monoclinic ZrO2, C–Cl defect pair (C_O–Cl_O), charge -2, spin 1/2, on the O site with 4 Zr at a mean 2.21 Å and the O site with 3 Zr at a mean 2.09 Å, about C1 symmetry, nucleus: Cl with 3 Zr at 2.41 to 2.64 Å, 2 O at 2.63 to 2.69 Å and 1 C at 2.72 Å, part of the defect, 2.41 Å from the atom with the most spin / HSE06 hybrid DFT / quadrupole coupling eQVzz/h of ³⁵Cl 11.5 MHz / field-gradient asymmetry η 0.63 / net spin on the atom (in its Voronoi cell) 0.015 electrons / net p spin on the atom (in its PAW sphere) -0.003 electrons / net d spin on the atom (in its PAW sphere) 0.004 electrons